At the HSE06 ΔSCF on r²SCAN+rVV10 geometries level, a C atom (bonded to 3 H and Si; one of 3 alike) of intact adsorbed SiMe3(OMe) on clean (-111) face of HfO2 in the monoclinic phase (surface coverage 0.76 nm⁻²) (remark: its lab check passed, but had no case like this) shows a binding energy Eb of the carbon 1s level with respect to the vacuum level of the surface without adsorbates (calibrated to one measured line) of 290.21 eV.
At the HSE06 ΔSCF on r²SCAN geometries level, an In atom (with a share of the trapped electrons; neighbours O at 2.15, 2.15, 2.22, 2.23 and 2.50 Å; nearest metal In at 2.98 Å; 2.0 Å from the defect) at an O vacancy with one H 4.1 Å away (charge -1; as H on metal; the missing O was bonded to 2 Ga and 1 Zn; the metals nearest to the vacant site are In at 2.0 Å, In at 2.1 Å, In at 2.4 Å, Ga at 2.8 Å and Ga at 3.5 Å) in am-InGaZnO4 (remark: not checked against measurements; a learned potential made the glass; it may ionize in a larger cell; metals trap two of the electrons, and in HSE06 such forms are almost never as stable as charge +1; without the cell's charged background, about 0.2 eV higher per unit of positive charge) shows an In 3d XPS binding energy shift vs. the mean over In atoms in the defect-free film of -0.50 eV.
At the HISS level, H_i near the SiO2/Si0.75Ge0.25(110) interface, Si0.75Ge0.25 coherently strained to Si (4.3 Å inside a-SiO2 from interface 1, Si coordination number 1 (q = +1) and 1 (q = -1)) (remark: one site in one model; one charge is only metastable; its rebonding leaves an atom further out short of a bond; the same calculation in HSE06 missed its lab check) shows an Et − Ev (+1/0), Si0.75Ge0.25 of 1.63 eV and an Et − Ev (0/-1), Si0.75Ge0.25 of -0.43 eV.
According to r²SCAN+rVV10//rev-vdW-DF2, the reaction CH3OH* → CH3O* + H* on Mo(321) precovered with 7.2 Cl per nm² (1.11 nm² cell) (remark: the same calculation in rev-vdW-DF2 missed its lab check on clean surfaces' barriers; any barrier to entering the layer is left out) has an apparent activation barrier, referenced to the gas-phase reactant of -0.81 eV.
According to binary-encounter-Bethe (BEB) theory on G0W0 levels//ωB97X-D3(BJ), gaseous Sn(OtBu) (name: (tert-butoxo)tin) (remark: this method missed its lab check) has a peak electron-impact TICS of 18.2 Å².
According to RPBE//rev-vdW-DF2, the elementary step SiH2OCH3* → SiHOCH3* + H* on the Si-terminated (210) surface of HfSi (cell with b < c < a) has an Ea from the adsorbed reactant of 0.30 eV.
At the r2SCAN level, the P_Te–Cl_Te complex in sphalerite zinc telluride (charge 0, Cs symmetry, atom: the defect's Cl, with 3 Zn as neighbours) shows a highest single-atom vibrational wavenumber with all other atoms frozen of 132 1/cm, an Einstein wavenumber along the intermediate principal axis (all other atoms fixed) of 124 1/cm and an Einstein wavenumber along the softest principal axis (all other atoms fixed) of 110 1/cm.
At the r2SCAN level, the H_i–Ga_As complex in zinc-blende gallium arsenide (total spin moment of 1 μB in the 0 charge state and 0 μB in the -1 charge state) (remark: from an extrapolated curve; such values missed their lab check) shows a relaxation energy in charge state 0, from the equilibrium geometry of charge state -1 of 0.13 eV and a dimensionless Huang–Rhys coupling constant S for the defect relaxing in charge state 0 from its charge -1 geometry of 8.0.
According to r²SCAN+rVV10, one Ar atom on free-standing graphene with a trivacancy (at the transition state for passing through) has a guest harmonic frequency ω (highest mode, sheet held rigid) of 504 1/cm, a 2nd largest harmonic wavenumber from the guest-only partial Hessian (sheet frozen) of 315 1/cm and an imaginary frequency along the reaction coordinate with the sheet fixed of 162 1/cm.
At the B3LYP-D4/C-PCM level, the first transition state in the aqueous cleavage of the Hf-O bond of Hf(OH)3-OY(OH)2(H2O) (a cluster model of doped or mixed HfO2) by F⁻ (3 further explicit waters, etchant at 1 mol/L, a path on which the metal first binds the new group; at this point: Hf-F forms) shows a magnitude of the imaginary frequency ν‡ of 89 1/cm.
At the RPBE//r²SCAN+rVV10 level, the reaction H2O(g) → O(surface) + H2(g) on O/4H-SiC(11-20) at 0.9 O per nm², starting from the bare surface (1.07 nm² surface cell) (remark: r2SCAN+rVV10 missed its lab check on metals; a rebuilt layer, which a real surface needn't reach; this coverage is unstable against its neighbours, or a lower structure was missed) shows a mean energy change of the reaction on going from zero to this coverage of -0.17 eV.
At the r²SCAN+rVV10 level, the reaction N-Ta(NtBu)(NEt2)2* + N2H4 → N-Ta(NtBu)(NEt2)(NHNH2)* + HNEt2 (co-reactant's ligand exchange; following N-H* + Ta(NtBu)(NEt2)3 → N-Ta(NtBu)(NEt2)2* + HNEt2; the grafted Ta is bonded to one NH of the surface) on (0001) surface of β-Si3N4 covered with NH2 (6.0 nm⁻²) and NH (6.0 nm⁻²) (1.50 nm² supercell) (remark: not checked against measurements) shows an adsorption energy prior to reaction (negative values indicate binding) of -0.60 eV, an energy of the separated products relative to the separated reactants of -0.31 eV and an energy of the adsorbed products relative to the separated reactants, prior to desorption of -0.10 eV.
At the RPBE//r²SCAN+rVV10 level, the ligand transfer F* + Ga(CH3)3 → CH3* + GaF(CH3)2, which hands CH3 to a top In atom (originally bonded to 6 F) on (01-12)-oriented InF3 surface (1.17 nm² surface cell) (remark: r2SCAN+rVV10 missed its lab check on barriers; a higher saddle may lie on the way; a ligand has nearly transferred in the adsorbed state; a more strongly bound state lies off this path; the barrier may be largely the molecule's release from another site; the saddle may be that of another motion) shows a highest overall barrier between any state and a later state, with the desorption step counted of 0.71 eV.
According to DD-PBE0 on HSE06 geometries, the Va_O–Li_Zn complex in wurtzite zinc oxide (charge 0, spin 1/2, about Cs symmetry, nucleus: Zn with 3 O at 1.94 to 1.95 Å, with the most spin, mean of 2 alike) (remark: this charge is never the stable one; the isotropic part lacks core polarization) has an isotropic part of the zinc-67 hyperfine coupling of 120 MHz and a ⁶⁷Zn anisotropic hyperfine constant b (A∥ = a + 2b) of 6.96 MHz.
According to r²SCAN+rVV10 on rev-vdW-DF2 geometries, an ordered monolayer of the phosphonic acid C12H27O3P (R-PO(OH)2 → RPO3H* + H*, R = dodecyl, H* on a surface anion) on bare (1-102) surface of α-Al2O3 (4.11 molecules/nm², 1 per cell) (remark: this kind of calculation missed its lab check; such changes were mostly too negative) has a coating-induced vacuum level shift without band bending of -1.08 eV.
According to rev-vdW-DF2 on r²SCAN+rVV10 geometries, the reaction Si-C + HCl → Si-Cl + H-C of one molecule with one Si-C bond in hydrogenated amorphous SiC with 42 atomic percent hydrogen (simulated as Si40C44H60) (one 1.88 Å site chosen for a low transition-state energy, attacked Si having 3 C and 1 Si nearest neighbours, leaving C having 2 H and 2 Si, at angles of 111°, 111° and 112° to the bond) (remark: not checked against measurements; the glass is a bond-switching model) has an energy of the pre-reaction complex relative to the gas-phase molecule and the bare glass of -0.31 eV.
At the r²SCAN ΔSCF on r²SCAN+rVV10 geometries level, a surface Ta atom (bonded to 14 Ta, and to N of the adsorbate; 2.2 Å below the adsorbate-free surface's top heavy atom) beside reacted NF3 (split into N (on Ta) and 3 × F (on Ta)) on pristine tantalum (110) substrate (surface coverage 0.81 nm⁻²) (remark: its lab check passed, but had no case like this; other products may be lower) shows an EB(Ta 4f7/2) (EF = 0, calibrated to one experimental line) of 22.04 eV, a XPS chemical shift of Ta 4f7/2 from the substrate component of 0.48 eV, a Ta 4f7/2 BE shift from the substrate line (initial-state part only) of 0.48 eV and a Ta 4f7/2 final-state shift vs. the substrate line of 0.00 eV.
At the PBE0-D3(BJ)//ωB97X-D3(BJ) level, the reactant complex of the gas-phase protolysis GaF3 + HN(CH3)2 → Ga(N(CH3)2)F2 + HF (singlet) (remark: not checked against measurements) shows a H(298 K) − ΣH(free reactants, 298 K) of -177.5 kJ mol⁻¹.
According to HSE06 on r²SCAN geometries, a Ga atom (bonded to 4 O; 3.10 Å from the defect) at interstitial H (charge -1; as H on metal; nearest metals Ga at 1.6 Å, Ga at 2.0 Å, Ga at 2.5 Å, Ga at 3.1 Å and Zn at 3.4 Å) in a-GaZnO (Ga:Zn = 2:1) (remark: such values missed their lab check; a learned potential made the glass; usually not the lowest form at this charge) has a NQCC C_Q for Ga-71 of -13.8 MHz.
At the r²SCAN with half a core hole level, an O atom (neighbours Ga at 1.81 Å (which has 4 O), Ga at 1.84 Å (4 O), Zn at 2.11 Å (4 O); 3.52 Å from the defect) at an O vacancy (charge +2; the missing O was bonded to 2 Ga and 1 Zn; nearest metals Zn at 2.5 Å, Ga at 2.9 Å, Ga at 2.9 Å, Zn at 2.9 Å and Ga at 3.1 Å) in a-GaZnO (Ga:Zn = 1:1) (broadening of 1 eV, energy axis shifted so the ZnO peak matches experiment) (remark: not checked against measurements; a learned potential made the glass; includes a lasting rearrangement of the glass) shows an O K-edge XANES peak height (absolute cross section, peak 1 of 2) of 1.05 Mb and an O K-edge XAS intensity at the top of peak 2 of 2 (as a cross section) of 0.98 Mb.
At the HSE06 ΔSCF on r²SCAN+rVV10 geometries level, a surface O atom (bonded to 2 La, and to Zr of the adsorbate; 0.3 Å below the adsorbate-free surface's top heavy atom) beside the adsorbed product of the step O-H* + Zr(NMe2)4 → O-Zr(NMe2)3* + HNMe2 on hydroxylated hexagonal La2O3(0001), with 10.0 OH per nm² (coverage 0.83 per nm²) (remark: its lab check passed, but had no case like this; one of several forms of this termination; the surface is metastable, as it has a lower form; the product may have lower forms; a little less sure, as it converged slowly) shows a binding energy Eb of the oxygen 1s level with respect to the vacuum level of the surface without adsorbates (calibrated to one measured line) of 532.27 eV.
At the harmonic transition-state theory on rev-vdW-DF2 level, the splitting of adsorbed Al(C2H5)2Cp into adsorbed Al(C2H5)2 and adsorbed cyclopentadienyl on Al/Ru-terminated RuAl(110) (remark: this method missed its lab check on barriers) shows a common logarithm of the rate constant of the back reaction in s⁻¹ per site, at 300 °C and unit coverages of 8.6 and a log10 of the reaction probability per gas-surface collision at 300 °C of 0.0.
According to binary-encounter-Bethe (BEB) theory on G0W0 levels//ωB97X-D3(BJ), gaseous MoCl(OEt) (name: chloro(ethoxo)molybdenum) (remark: not checked against measurements) has a total electron-impact ionization cross section at 8 eV of 0.00857 Å², a total electron-impact ionization cross section at 10 eV of 0.435 Å², a total electron-impact ionization cross section at 12 eV of 1.26 Å², a total electron-impact ionization cross section at 15 eV of 3.45 Å², a total electron-impact ionization cross section at 20 eV of 7.25 Å² and a total electron-impact ionization cross section at 30 eV of 12.3 Å².
At the PBEsol on r²SCAN+rVV10 geometries level, Hf in place of Zn at the 180° domain wall on (21-30) in wurtzite ZnO (an IDB* with a kink every 2½ cells, whose step moves those kinks, charge +2, one defect per 89 Å² of wall) (remark: not checked against measurements) shows a pristine-wall migration barrier for the same area of wall of 0.482 eV.
At the ωB97X-D3(BJ) level, the transition state of the gas-phase protolysis Mo((CH3)3CN)2Cl2 + N2H4 → Mo((CH3)3CN)2(NH2NH)Cl + HCl (step 2 of 2 on the singlet surface) shows a magnitude of ν_imag of 301 1/cm and a Hirshfeld fragment charge (first reactant) of -0.11 e.
At the r²SCAN on HSE06 geometries level, the S_N–C_B complex in zinc-blende boron nitride (charge +1, spin 1/2, about C3v symmetry, nucleus: B with 4 N at 1.54 to 1.56 Å, 2.28 Å from the atom with the most spin, mean of 3 alike) (remark: in a test radical the isotropic part was over 25% off the all-electron value) shows a ¹¹B Fermi contact term A_iso of 10.4 MHz and an A_dip(¹¹B) (A∥ = A_iso + 2A_dip) of 0.92 MHz.
According to DD-r²SCAN, the N_O–Hf_Ge complex in alpha-quartz germanium dioxide (space group No. 152) (most stable configuration of each charge state) (remark: the pair may not be bound; not checked against measurements) has a lowest principal value of the elastic dipole tensor for q = -1, EF = E_VBM (positive = expansive) of 1.3 eV, an intermediate principal value of the force dipole tensor (elastic dipole, positive for dilation of the crystal) in the -1 charge state, EF at the valence band top of 4.9 eV and a largest principal value of the elastic dipole tensor in charge state -1 with the Fermi level at the VBM (positive for lattice expansion) of 8.3 eV.
According to r²SCAN+rVV10, monoclinic (P21/c) ZrO2 with Er on 6.25% of the cation sites and compensating vacancies on 1.56% of the O sites (clamped to the polar phase's (001) plane at -2% biaxial strain, in its own lowest orientation, one quasi-random Zr30Er2O63 cell) (remark: not checked against measurements) has a film energy relative to the polar orthorhombic phase (Pca2_1) film of -12.2 meV per formula unit.
According to r²SCAN+rVV10, wurtzite Zn0.67Mg0.33O with Sn on 4.17% of the cation sites and compensating vacancies on 4.17% of the cation sites (stress-free, one quasi-random Zn28Mg16Sn2O48 cell) has an average first-shell bond length of Zn of 1.969 angstrom and an average first-shell bond length of Mg of 1.973 angstrom.
At the DD-r²SCAN level, Zn on C's site in C (space group Fd-3m) (net spin 2 μB at charge 0 and 1 μB at charge -1) (remark: the spin is unsure) shows a transition level ε(0/−) measured from the VBM of 2.08 eV and a transition level ε(0/−) measured down from the CBM of 3.51 eV.
According to ωB97M-V//ωB97X-D3(BJ), gaseous Ga(OH)(Me-amd)2 (name: bis(N,N'-dimethylacetamidinato)(hydroxo)gallium) (remark: not checked against measurements; the ion is at best metastable; a dipole-bound anion wouldn't show in this basis) has an adiabatic electron affinity (AEA) for forming the rearranged anion of -0.09 eV.
At the r²SCAN+rVV10//rev-vdW-DF2 level, the reaction AlH2I* → AlHI* + H* on Al-terminated D023-ZrAl3(110) (remark: this method puts whole depositions too far uphill) shows a reaction energy for separately adsorbed reactants and products of 0.23 eV.